1. electron-induced loss of a singly charged oxygen cation from gas-phase WO3 leaving neutral WO2 and 2 free electrons: PBE0-D3(BJ)//ωB97X-D3(BJ) (remark: not checked against measurements) thermochemical threshold energy at 0 K 19.91 eV
2. gas-phase DEA reaction InHF2 + e⁻ → InF2⁻ + H: CCSD(T)//ωB97X-D3(BJ) (remark: not checked against measurements) thermochemical threshold energy at 0 K -0.27 eV
3. gas-phase dissociative ionization e⁻ + SiHMe(OEt)2 → SiMe(OEt)2 + H⁺ + 2 e⁻: PBE0-D3(BJ)//ωB97X-D3(BJ) (remark: not checked against measurements) thermochemical threshold energy at 0 K 17.47 eV
4. dissociative electron ionisation of an isolated LaBr molecule (products: La, Br⁺, 2 e⁻): r²SCAN-D4//ωB97X-D3(BJ) (remark: not checked against measurements; includes a large, rough spin-orbit shift; a ground state's spin is unsure; an atom's spin-orbit lowering may be too small) thermochemical threshold energy at 0 K 16.31 eV